At the rev-vdW-DF2 level, I in place of one Al atom 4.4 Å below the Al/Ir-terminated IrAl(110) surface (remark: this method missed its lab check on pure metals) shows an E_f(I_Al) vs. HI(g) − 0.5 H₂(g) and solid Al of 7.11 eV.

According to rev-vdW-DF2, Si in place of one Mo atom 4.6 Å below the Si-terminated hexagonal MoSi2(10-11) surface (remark: this method missed its lab check on pure metals) has a reaction energy ΔE for host + Si(s) → Si-substituted host + Mo(s) of 4.12 eV.

At the RPBE on rescaled rev-vdW-DF2 geometries level, one B atom filling a monovacancy 3.0 Å beneath the Mo(100) surface (remark: the same calculation in rev-vdW-DF2 missed its lab check on pure metals) shows a ΔE_sub (B from BH₃(g) − 3/2 H₂(g), Mo to Mo(s)) of 0.82 eV and an energy change on moving the impurity to this site from an equivalent site 4.6 Å below the surface of -0.65 eV.

According to BEEF-vdW on rescaled rev-vdW-DF2 geometries, Cu substituting for one Ni atom at a depth of 1.6 Å in Ni/Si-terminated NiSi(010) (unit cell with b < a < c) (remark: the same calculation in rev-vdW-DF2 missed its lab check on pure metals) has a Cu-for-Ni substitutional energy E_subst (reference states: pure solid Cu, pure ferromagnetic solid Ni) of 1.21 eV and an energy change on moving the impurity to this site from an equivalent site 5.0 Å below the surface of -0.08 eV.

According to rev-vdW-DF2, Mo in place of one Cu atom in the top plane of the Cu(100) surface (remark: this method missed its lab check on pure metals; magnetic, but relaxed without spin) has a reaction energy ΔE for host + Mo(s) → Mo-substituted host + Cu(s) of 2.60 eV and an energy change on moving the impurity to this site from an equivalent site 5.4 Å below the surface of 0.89 eV.

At the RPBE on rescaled rev-vdW-DF2 geometries level, Cl in place of one Si atom in the top plane of the Si-terminated tetragonal WSi2(112) surface (Cl relaxes off the site) (remark: the same calculation in rev-vdW-DF2 missed its lab check on pure metals; metastable, as the impurity lies lower away from the site) shows an E_f(Cl_Si) vs. HCl(g) − 0.5 H₂(g) and solid Si of -0.06 eV and an energy change on moving the impurity to this site from an equivalent site 4.4 Å below the surface of -4.61 eV.

At the r2SCAN level, silver in place of an tantalum atom in amorphous Ta₄₀W₃₅Si₂₅ (mean of the per-site values) (remark: not checked against measurements; a learned potential made the glass; only 2 sites gave a value) shows a ΔE_sub, reference: bulk Ag, bulk Ta of 1.90 eV.

At the r²SCAN+rVV10 on rescaled rev-vdW-DF2 geometries level, O in place of one Co atom 1.9 Å below the Co/Si-terminated CoSi2(110) surface (O relaxes off the site) (remark: the same calculation in rev-vdW-DF2 missed its lab check on pure metals; metastable, as the impurity lies over 1 eV lower away from the site) shows an E_f(O_Co) referenced to H₂O(g) − H₂(g) and to FM bulk Co of 1.71 eV and an energy change on moving the impurity to this site from an equivalent site 3.8 Å below the surface of -0.09 eV.

At the rev-vdW-DF2 level, Ge substituting for one Al atom at a depth of 4.2 Å in Al/Ni-terminated NiAl(110) (remark: this method missed its lab check on pure metals) shows a reaction energy ΔE for host + Ge(s) → Ge-substituted host + Al(s) of 1.08 eV.

At the RPBE on rescaled rev-vdW-DF2 geometries level, substitutional Ge on one Si site 3.2 Å below the Si-terminated Mo₃Si(110) surface (remark: the same calculation in rev-vdW-DF2 missed its lab check on pure metals) shows a reaction energy ΔE for host + Ge(s) → Ge-substituted host + Si(s) of 0.71 eV.

According to RPBE on rescaled rev-vdW-DF2 geometries, substitutional O on one Al site 4.0 Å below the Al-terminated Al₃Ti(110) surface (O moves off-site on relaxation) (remark: the same calculation in rev-vdW-DF2 missed its lab check on pure metals) has an E_sub (O from H₂O(g) − H₂(g), Al to Al(s)) of 1.22 eV.

According to r²SCAN+rVV10 on rescaled rev-vdW-DF2 geometries, Sb_Ti in TiSi₂(111) (C54 phase, Si-terminated, site depth 1.0 Å) (lattice parameters a < b < c, Sb moves off the lattice site on relaxation) (remark: the same calculation in rev-vdW-DF2 missed its lab check on pure metals; the clean surface is partly reconstructed) has a ΔE_sub (Sb from SbH₃(g) − 3/2 H₂(g), Ti to Ti(s)) of 0.78 eV and an energy change on moving the impurity to this site from an equivalent site 4.7 Å below the surface of -3.29 eV.